Calculated properties

r2SCAN+rVV10 run on CsCdInAs2 (C2/m) finished: volume = 32 Å³/atom